DFT results

CN [P-6m2] by vdW-DF-cx -> calculated band gap 0.00 eV
tetragonal Ca2LiGe3Al4 [P-4m2, #115] by mBEEF -> volume 20.1 Å³ per atom
MnPt4Co5 [P4/m] by WC -> net magnetic moment 1.32 μB per atom
triclinic ZnPb4S4Se [P1, #1] by r²SCAN -> formation energy -0.66 eV per atom
monoclinic Cu2CdSnS3Se [Cc, #9] by PET-OMAD-S (machine-learned potential) -> bulk modulus 62 GPa
monoclinic Co3Au3Ag2 [Pm, #6] by r²SCAN -> net magnetic moment 0.00 μB per atom
Mg6CdAl [P4/mmm] by PET-OMAD-S (machine-learned potential) -> elastic constant C44 24.33 GPa, Poisson's ratio (Hill average) 0.303, longitudinal speed of sound in a polycrystal 5.007 km/s, transverse speed of sound in a polycrystal 2.663 km/s, elastic Debye temperature 321.6 K
WCo8 [I4/mmm] by HSE -> formation energy 0.00 eV per atom
triclinic BaNa2SiS3Se [P1, #1] by SG4 -> hole mass (harmonic mean over directions) 1.207 m_e
trigonal CrV2MoN4 [P-3m1, #164] by SCAN+rVV10 -> density of states within about 0.2 eV of the Fermi level 0.343 states/eV per atom
Ca2Sn4BiSb3 [Pm], at 2 GPa by GGA-PBEsol -> longest distance from Bi to its first shell of neighbours 3.656 Å, change in volume -3.907 %
rhombohedral BeHgZn2Se4 [R3m, #160], +2% [0001] uniaxial strain by PET-OMat-S+D3(BJ) (machine-learned potential) -> energy relative to the unstrained cell 2.866 meV/atom, uniaxial stress, positive in tension 2.028 GPa